Calculated properties

formula & space group & functional & remark & energy of mixing from K2OsO2F4 and Rb2OsO2F4 in the C2/m structure [meV/atom] \\
\hline
monoclinic RbKOsO$_2$F$_4$ & Cm & rSCAN & doubtful: it includes the strain energy of another functional's geometry & 4.183 \\